Calculated properties

Within r²SCAN, AsCl<sub>2</sub>NZn<sub>4</sub> (space group I-4, #82) is found to have a shortest Zn–N bond length of 1.91 Å, a shortest Zn–As bond length of 2.33 Å and a shortest Zn–Cl bond length of 2.60 Å. Cl<sub>6</sub>Li<sub>2</sub>Np (space group P4<sub>2</sub>/mnm, #136) was studied in r2SCAN+U, where its shortest Li–Cl bond length equals 2.58 Å and its shortest Np–Cl bond length equals 2.61 Å.